Formula, Symmetry, Functional, G [GPa], Young's modulus [GPa]
Mg₂CoO₄, Fd-3m, DFT-r2SCAN, 89, 225
nickel dithiocyanate, C2/m, r2SCAN+rVV10, 16, 42
BaTi18N18, P4/mmm, DFT-r2SCAN, 59, 158
NaSrP, P4/nmm, DFT-r2SCAN, 28, 69
KCrSe2, R-3m, r2SCAN+rVV10, 33, 82
Mn₄NiSiB₂, I4/mcm, DFT-r2SCAN, 110, 267
Th2IrH3O2, I4mm, r2SCAN+rVV10, 57, 151
MnFeIr, Cmcm, DFT-r2SCAN, 99, 251
HfSnSe₃, Pnma, DFT-r2SCAN, 13, 33
Ti₅FeSb₆, P-3m1, DFT-r2SCAN, 46, 118
SrIF, P4/nmm, r2SCAN+rVV10, 17, 41
KSbN₂, I-42d, r2SCAN+rVV10, 33, 85
rock-salt ScAs, Fm-3m, r2SCAN+rVV10, 63, 154
iridium monosilicide, P2₁3, DFT-r2SCAN, 95, 255
V₁₁As₁₂, R-3, DFT-r2SCAN, 64, 159
ThGaSi, P-4m2, DFT-r2SCAN, 48, 125